{"compound": "Ta(NMe2)5 adsorbed on bare C54-TiSi2(001)", "system": "coverage 0.64 per nm², intact", "method": "r2SCAN+rVV10", "remark": "not checked against measurements; the thin slab distorts; the surface is metastable, as it has a lower form; at best metastable, as a reacted form is lower in r2SCAN+rVV10", "energy of adsorption, negative when adsorption is favorable [eV]": -1.59}
{"compound": "baddeleyite-type hafnium(IV) oxide", "system": "Fe_i, q = -1, S = 1/2, approximately C1 symmetry", "method": "DD-PBE0 on HSE06 geometries", "integrated spin density summed over all Fe sites [electrons]": 1.53, "integrated spin density summed over all Hf sites [electrons]": -0.41, "integrated spin density summed over all O sites [electrons]": -0.12}